At the r2SCAN level, a Ba1 O6 V2(001) slab [No. 21] shows a surface energy of 0.6 J/m².
At the r2SCAN level, a Ga4 O9 Sr3(101) slab [No. 2] shows a surface energy of 1.0 J/m².
At the r2SCAN+rVV10 level, the (101) surface of MgHg2ZnSe4 [I-4] shows a surface energy of 0.5 J/m².
According to PBEsol, the (130) surface of ZrGe2 [Cmcm] has a surface energy of 1.5 J/m².
At the r2SCAN level, a Ga2 La3 Zn1(10-10) slab [No. 164] shows a surface energy of 0.9 J/m².
According to r2SCAN, an As2 Pt1 Sr2(121) slab [No. 71] has a surface energy of 0.7 J/m².
At the r2SCAN level, the (100) surface of La4O4SeS2 [Amm2] shows a surface energy of 0.8 J/m².
According to r2SCAN, the (20-21) surface of 4H-Ag [P63/mmc] has a surface energy of 1.0 J/m². Experiment gives Ag (Fm-3m) a mean surface energy of 1.14 J/m² (crystal-vapour).
At the r2SCAN level, the (001) surface of SnO2 [Fdd2] shows a surface energy of 0.5 J/m².
At the r2SCAN level, the (111) surface of LiCa2CuN2 [P42/mnm] (remark: may be polar) shows a surface energy of 1.2 J/m².
At the r2SCAN level, a Fe1 Mn2 O6 Ta1(10-14) slab [No. 146] (remark: may be polar) shows a surface energy of 1.1 J/m².
According to r2SCAN, an Ag3 Ba4 Mn2 O4 S4(012) slab [No. 72] has a surface energy of 0.6 J/m².
According to r2SCAN+rVV10, a N2 W1 Y1(212) slab [No. 62] has a surface energy of 2.3 J/m².
According to r2SCAN, a Ca9 O2 Sn3(11-20) slab [No. 164] has a surface energy of 0.8 J/m².
According to r2SCAN, a Hg1 Se4 Zn3(120) slab [No. 31] has a surface energy of 0.3 J/m².
According to r2SCAN, a Ni7 Pt1 Si8(02-1) slab [No. 2] (spin polarisation off) has a surface energy of 1.9 J/m².
At the r2SCAN+rVV10 level, a Ge1 O3 Pb1(0001) slab [No. 148] shows a surface energy of 0.1 J/m².
According to r2SCAN, the (121) surface of La4Ga6O15 [Ima2] (remark: may be polar) has a surface energy of 1.2 J/m².
At the r2SCAN level, a Co4 Ga3 Ti1(001) slab [No. 139] shows a surface energy of 2.3 J/m².
At the r2SCAN level, an Au2 In4 Pr1(210) slab [No. 62] (remark: perhaps lowered by a distortion) shows a surface energy of 0.9 J/m².
At the r2SCAN level, the (51-2) surface of CuZnGaTe3 [Cm] shows a surface energy of 0.4 J/m².
According to r2SCAN, a Si3 Y5(11-22) slab [No. 193] has a surface energy of 1.2 J/m².
According to r2SCAN+rVV10, an Al1 Fe2 Nd1(001) slab [No. 51] has a surface energy of 1.1 J/m².
According to r2SCAN+rVV10, the (110) surface of BeSnP2 [I-42d] has a surface energy of 1.1 J/m².
According to r2SCAN, a Bi4 O11 Ta2(100) slab [No. 2] has a surface energy of 0.6 J/m².
At the r2SCAN+rVV10 level, the (100) surface of Ba2Ag2Sn [C2/c] shows a surface energy of 0.7 J/m².
According to r2SCAN, the (01-3) surface of Ce11O20 [P-1] has a surface energy of 0.8 J/m².
At the r2SCAN level, the (101) surface of BaNd2ZnS5 [I4/mcm] shows a surface energy of 0.7 J/m².
At the r2SCAN level, an Al1 Dy1 Ni1(21-30) slab [No. 189] (spin polarisation off) shows a surface energy of 1.6 J/m².
According to r2SCAN, a Ba3 O1 Si1(120) slab [No. 62] (remark: perhaps lowered by a distortion) has a surface energy of 0.6 J/m².
At the r2SCAN level, a Ho3 O6 V1(11-20) slab [No. 148] shows a surface energy of 1.5 J/m².
At the r2SCAN level, a Ge1 Sc2 Te1(10-17) slab [No. 166] shows a surface energy of 0.8 J/m².